DFT (r2SCAN) predicts that Y2Ni4AlSi3 (space group P-4m2) has a calculated band gap of 0.00 eV.